Simulation summary

* Ni3SnN in #221, biaxially strained by +3% in the (111) plane, cell otherwise fixed: r2SCAN N(E) within ~0.2 eV of E_F 0.696 states/eV per atom, E(ε) − E(0) 24.51 meV atom⁻¹, average of the two in-plane principal stresses (tension taken as positive) 10.46 GPa
* Sr2IrSnN2 in #47: PBEsol N(E) within ~0.2 eV of E_F 0.248 states/eV per atom, modulus of rigidity (Hill average) 47.93 GPa, Young's modulus (Voigt–Reuss–Hill average) 121.5 GPa, ħω_p (directional average) 4.280 eV, direction-averaged ρλ 20.34 10⁻¹⁶ Ω m², ν_VRH 0.268